Simulation summary

| crystal | case | functional | remark | magnetic moment [μB/atom] |
|---|---|---|---|---|
| CsCl-type MnPd | -1% (110) biaxial strain | PBEsol | not the ground state | 2.18 |